DFT results

Formula; Symmetry; Functional; Excess of the smallest direct bandgap over the fundamental bandgap at the DD-r2SCANH level [eV]
HfOS (hafnium oxysulfide); P213; DD-r2SCANH with spin-orbit coupling; 0.80
CsCuZrSe3; Cmcm; DD-r2SCANH with spin-orbit coupling; 0.00
VBO4; C2221; DD-r2SCANH; 0.14
Ba2PCl; R-3m; DD-r2SCANH with spin-orbit coupling; 0.00
MgCN2 (magnesium cyanamide); R-3m; DD-r2SCANH; 0.70
Y2O2(O2); C2/m; DD-r2SCANH with spin-orbit coupling; 0.15
La2W2O9; P-1; DD-r2SCANH with spin-orbit coupling; 0.00
ordered W0.75Mo0.25Se2; P-6m2; DD-r2SCANH with spin-orbit coupling; 0.07
Mg2Cd3Se5; I-4m2; DD-r2SCANH with spin-orbit coupling; 0.00
Y3GaS6; Cmc21; DD-r2SCANH with spin-orbit coupling; 0.03
defect chalcopyrite HgIn2Te4; -; DD-r2SCANH with spin-orbit coupling; 0.00
MgIn2SnAs4; I-42m; DD-r2SCANH with spin-orbit coupling; 0.00